DFT results

Ag2HgSiTe3Se in Cm by r2SCAN+rVV10 -> average frequency weighted by the Ag partial VDOS 77 cm-1, average frequency weighted by the Hg partial VDOS 55 cm-1, average frequency weighted by the Si partial VDOS 320 cm-1, average frequency weighted by the Te partial VDOS 110 cm-1, average frequency weighted by the Se partial VDOS 141 cm-1
hexagonal elpasolite Cs2NaAlF6 in R-3m by r²SCAN -> average frequency weighted by the Cs partial VDOS 72 cm-1, average frequency weighted by the Na partial VDOS 203 cm-1, average frequency weighted by the Al partial VDOS 450 cm-1, average frequency weighted by the F partial VDOS 284 cm-1
RbVF4·2H2O in C2/c by r2SCAN+U -> average frequency weighted by the Rb partial VDOS 71 cm-1, average frequency weighted by the V partial VDOS 313 cm-1, average frequency weighted by the O partial VDOS 448 cm-1, average frequency weighted by the H partial VDOS 1701 cm-1, average frequency weighted by the F partial VDOS 268 cm-1
Ag2MnInSe4 in I-4 by r2SCAN+rVV10 -> average frequency weighted by the Ag partial VDOS 81 cm-1, average frequency weighted by the Mn partial VDOS 176 cm-1, average frequency weighted by the In partial VDOS 117 cm-1, average frequency weighted by the Se partial VDOS 140 cm-1
KBaPS4 in Pnma by r2SCAN+rVV10 -> average frequency weighted by the K partial VDOS 85 cm-1, average frequency weighted by the Ba partial VDOS 88 cm-1, average frequency weighted by the P partial VDOS 413 cm-1, average frequency weighted by the S partial VDOS 226 cm-1
MgCoGe2O6 in P-1 by r2SCAN+U -> average frequency weighted by the Mg partial VDOS 311 cm-1, average frequency weighted by the Co partial VDOS 213 cm-1, average frequency weighted by the Ge partial VDOS 297 cm-1, average frequency weighted by the O partial VDOS 482 cm-1
B2S2O9 in C2 by r2SCAN+rVV10 -> average frequency weighted by the B partial VDOS 819 cm-1, average frequency weighted by the S partial VDOS 695 cm-1, average frequency weighted by the O partial VDOS 579 cm-1
Rb2Ti(IO3)6 in R-3 by r²SCAN -> average frequency weighted by the Rb partial VDOS 81 cm-1, average frequency weighted by the Ti partial VDOS 302 cm-1, average frequency weighted by the I partial VDOS 191 cm-1, average frequency weighted by the O partial VDOS 402 cm-1
Rb2PdI2Br4 in I4/mmm by r2SCAN+rVV10 -> average frequency weighted by the Rb partial VDOS 50 cm-1, average frequency weighted by the Pd partial VDOS 159 cm-1, average frequency weighted by the I partial VDOS 69 cm-1, average frequency weighted by the Br partial VDOS 103 cm-1
CdP2 in I4_122 by r²SCAN -> average frequency weighted by the Cd partial VDOS 95 cm-1, average frequency weighted by the P partial VDOS 296 cm-1
TbSF in P4/nmm by r²SCAN -> average frequency weighted by the Tb partial VDOS 122 cm-1, average frequency weighted by the S partial VDOS 260 cm-1, average frequency weighted by the F partial VDOS 278 cm-1
MgTiW(PO4)3 in Cc by r2SCAN+U -> average frequency weighted by the Mg partial VDOS 241 cm-1, average frequency weighted by the Ti partial VDOS 299 cm-1, average frequency weighted by the W partial VDOS 177 cm-1, average frequency weighted by the P partial VDOS 652 cm-1, average frequency weighted by the O partial VDOS 512 cm-1
ZrRuI6 in P31m by r2SCAN+rVV10 -> average frequency weighted by the Zr partial VDOS 157 cm-1, average frequency weighted by the Ru partial VDOS 168 cm-1, average frequency weighted by the I partial VDOS 91 cm-1
ZnFeIrO6 in P-31c by r2SCAN+U -> average frequency weighted by the Zn partial VDOS 146 cm-1, average frequency weighted by the Fe partial VDOS 264 cm-1, average frequency weighted by the Ir partial VDOS 191 cm-1, average frequency weighted by the O partial VDOS 440 cm-1
hexagonal LiIO3 by r²SCAN -> average frequency weighted by the Li partial VDOS 336 cm-1, average frequency weighted by the I partial VDOS 195 cm-1, average frequency weighted by the O partial VDOS 409 cm-1
BiCoRuO6 in P312 by r2SCAN+U -> mean vibrational frequency 361 cm-1, Debye temperature from the first moment of the phonon density of states 692 K, largest phonon band gap 63 cm-1, vibrational zero-point energy 67.1 meV atom⁻¹, specific heat c_v at 298 K 0.366 kJ/(kg K)